Computed values

We ran r²SCAN+rVV10//rev-vdW-DF2 on the reaction NiHCl* + H* → NiCl* + H2* on Al-terminated NiAl(100) (remark: the same calculation in rev-vdW-DF2 missed its lab check; no saddle was found on the path) and found that its proposed-path barrier height with the reactants adsorbed far apart as the zero of energy is 1.46 eV.